When Ge_Si (next to 2 Fe and 7 Zr) in Zr₃Fe₂Si₃ (zirconium iron silicide) (No. 63) (substitution level 1/18) is calculated with r2SCAN, the average DOS within approximately ±0.4 eV of the Fermi level is 0.762 states/eV per atom.
When CrZrCN (No. 160) is calculated with rMGGAC (remark: not the ground state), the average DOS within approximately ±0.4 eV of the Fermi level is 0.214 states/eV per atom, the spin polarisation near the Fermi level is 54.60 % and the maximum spin magnetic moment on a single atom is 2.799 μ_B.
We ran LDA on Pb substituting for Mo in Mo2Cr3Fe (R-3m) (1 in 8) and found that its average DOS within approximately ±0.4 eV of the Fermi level is 1.313 states/eV per atom and its spin polarisation near the Fermi level is -0.59 %.
We ran PBEsol on Zn substituting for In (4-fold site) in In3O4 (I41/amd) (1 in 12) and found that its average DOS within approximately ±0.4 eV of the Fermi level is 0.130 states/eV per atom.
When Vac_Pt× in Nb-Pt-Ga compound Nb₂PtGa₃ (No. 194) (simulation box of 36 atoms) is calculated with PBEsol, the average DOS within approximately ±0.4 eV of the Fermi level is 0.416 states/eV per atom.
We ran PBEsol on ScInMnMoO₆ (No. 146) and found that its average DOS within approximately ±0.4 eV of the Fermi level is 0.331 states/eV per atom, its spin polarisation near the Fermi level is 70.86 %, its maximum spin magnetic moment on a single atom is 4.241 μ_B and its mixing enthalpy with respect to R3 Sc₂MnMoO₆ and R3 In₂MnMoO₆ is 22.40 meV/atom.
When La₂PdPtSi₂ (lanthanum palladium platinum silicide) (No. 7) is calculated with r2SCAN, the average DOS within approximately ±0.4 eV of the Fermi level is 0.599 states/eV per atom and the mixing enthalpy with respect to I41md LaPdSi and I41md LaPtSi is -2.657 meV/atom.
We ran rev-vdW-DF2 on ZrRu₆P₄ (zirconium ruthenium phosphide) (No. 187) and found that its average DOS within approximately ±0.4 eV of the Fermi level is 0.383 states/eV per atom.
We ran vdW-DF3-opt2 on Zr₂GaSb₃ (zirconium gallium antimonide) (No. 115) and found that its average DOS within approximately ±0.4 eV of the Fermi level is 0.388 states/eV per atom.
We ran r2SCAN+rVV10 on Sb_Mo in TiMo₂TaS₈ (titanium molybdenum tantalum sulfide) (No. 187) (substitution level 1/6) and found that its average DOS within approximately ±0.4 eV of the Fermi level is 0.383 states/eV per atom.
We ran r2SCAN+rVV10 on a neutral Sc vacancy in Sc2Co3Si (P63/mmc) (36-atom cell) and found that its average DOS within approximately ±0.4 eV of the Fermi level is 1.016 states/eV per atom.
We ran rev-vdW-DF2 on Au substituting for Bi in Sc4GeCBi (P21/m) (1 in 4) and found that its average DOS within approximately ±0.4 eV of the Fermi level is 0.464 states/eV per atom.
When Mg2ZrSc5Ru4 (I4/mmm) is calculated with PBEsol, the average DOS within approximately ±0.4 eV of the Fermi level is 0.513 states/eV per atom and the mixing enthalpy with respect to P4/mmm MgSc₃Ru₂ and P4/mmm MgZr₃Ru₂ is -31.86 meV/atom.
We ran r2SCAN on Sb substituting for Bi (5-fold site) in AuSnBi2 (P4/nmm) (1 in 16) and found that its average DOS within approximately ±0.4 eV of the Fermi level is 0.507 states/eV per atom.
When Hf₂TaNbCr₂N₆ (No. 5) is calculated with PBEsol, the average DOS within approximately ±0.4 eV of the Fermi level is 0.427 states/eV per atom, the spin polarisation near the Fermi level is 0.33 %, the VRH shear modulus G is 141.2 GPa, the VRH-averaged elastic modulus E is 362.8 GPa, the highest Γ-point phonon frequency of the simulation cell is 682.8 cm-1 and the maximum spin magnetic moment on a single atom is 1.984 μ_B.
When InB4N4P (R3m) is calculated with PBEsol, the average DOS within approximately ±0.4 eV of the Fermi level is 0.148 states/eV per atom.